When an In atom (neighbours O at 2.11, 2.12, 2.15, 2.16 and 2.21 Å; nearest metal Ga at 3.00 Å; 5.48 Å from the defect) at an O vacancy holding one H (charge 0; as H on metal; the missing O was bonded to 2 In and 1 Zn; nearest metals In at 1.6 Å, Zn at 2.4 Å, In at 2.4 Å, Ga at 3.0 Å and In at 3.7 Å) in amorphous InGaZnO4 of low density (4.75 g/cm³) is calculated with LAK on r²SCAN geometries (remark: not checked against measurements; a learned potential made the glass; it may ionize in a larger cell; the isotropic part lacks core polarization; this form is never the stable one in HSE06), the isotropic hyperfine constant A_iso of ¹¹⁵In is 155 MHz, the principal value of A(¹¹⁵In) with the smallest magnitude is 151 MHz, the ¹¹⁵In hyperfine coupling tensor principal component (intermediate in magnitude) is 151 MHz and the A_max(¹¹⁵In) (hyperfine principal value of largest magnitude) is 162 MHz.